Task: estimate the rev-vdW-DF2 result for the reaction Ru(Cp)* → Ru(cyclo[CCHCHCHCH])* + H* on Ru(0001) precovered with 3.9 CN per nm² (1.02 nm² cell).
Answer: stretched C-H bond length in the TS geometry (bond breaking) 1.58 Å, magnitude of the imaginary frequency at the transition state in the rigid-slab approximation 880 cm-1, Bader charge on the adsorbate in the transition state (net) 0.48 e and zero-point energy correction to the forward activation energy -0.24 eV

Q: What does rev-vdW-DF2 give for the reaction CH2CO* → CHCO* + H* on Ir(111)?
A: The stretched C-H bond length in the TS geometry (bond breaking) is 1.43 Å, the magnitude of the imaginary frequency at the transition state in the rigid-slab approximation is 637 cm-1, the Bader charge on the adsorbate in the transition state (net) is -0.26 e and the zero-point energy correction to the forward activation energy is -0.15 eV.

Task: estimate the rev-vdW-DF2 result for *Nb(CH3) → *Nb(CH2) + *H on NbSi2(10-12) (Si-terminated) (remark: the barrier may be too low, as DFT didn't follow the whole path).
Answer: stretched C-H bond length in the TS geometry (bond breaking) 1.80 Å, magnitude of the imaginary frequency at the transition state in the rigid-slab approximation 723 cm-1, Bader charge on the adsorbate in the transition state (net) 0.02 e and zero-point energy correction to the forward activation energy -0.10 eV

Task: estimate the rev-vdW-DF2 result for the reaction CH2C(O)CHC(CH2)O* + O* → CH2C(O)CHC(CH)O* + OH* on Mo(111).
Answer: stretched C-H bond length in the TS geometry (bond breaking) 1.52 Å, H···O distance in the TS geometry (bond making) 1.27 Å, magnitude of the imaginary frequency at the transition state in the rigid-slab approximation 1572 cm-1, Bader charge on the adsorbate in the transition state (net) -2.79 e and zero-point energy correction to the forward activation energy -0.17 eV